First-principles data

At the r2SCAN+rVV10 level, Ag(111) + 6.9 N/nm² (adsorbed on the bare surface) (0.86 nm² supercell) (remark: a rebuilt layer, which a real surface needn't reach; from a provisional projection) shows an initial-state average ICOHP of the back bonds to Ag left unbroken, for surface Ag that gains 1 added N neighbors of -0.60 eV and a mean ICOHP of the intact Ag–Ag back bonds after modification, for surface Ag bonded to 1 added N of -0.54 eV.